Simulation summary

compound & system & functional & remark & result \\
\hline
AlN(10-10), with one NH2 on each top Al and one H on each top N & surface N atom (bonded to 2 H and Al, and to Si of the adsorbate; donating an H bond to N; 0.2 Å above the adsorbate-free surface's top heavy atom; one of 2 alike) beside intact adsorbed SiH2Cl2, coverage 1.08 per nm² & HSE06 ΔSCF on r2SCAN+rVV10 geometries & its lab check passed, but had no case like this; partly dissociated, with a bond stretched by over 18% & N 1s BE (vs. E_vac of the adsorbate-free surface, one-point calibration to experiment) 403.04 eV; nitrogen 1s core-electron binding energy shift (ΔCEBE) from the same level in the substrate 2.10 eV \\
bare β-Si3N4(0001) & N atom (in H6NSi3; bonded to 3 Si) of reacted trisilylamine (split into H6NSi3 (on N and Si) and 3 × H (on Si)), coverage 0.67 per nm² & r2SCAN ΔSCF on r2SCAN+rVV10 geometries & its lab check passed, but had no case like this; the surface is metastable, as it has a lower form; other products may be lower & N 1s BE (vs. E_vac of the adsorbate-free surface, one-point calibration to experiment) 404.09 eV; nitrogen 1s core-electron binding energy shift (ΔCEBE) from the same level in the substrate 1.45 eV; N 1s CLS in the initial-state approximation, relative to the substrate peak 1.31 eV; relaxation contribution to the N 1s chemical shift with respect to the substrate peak 0.14 eV \\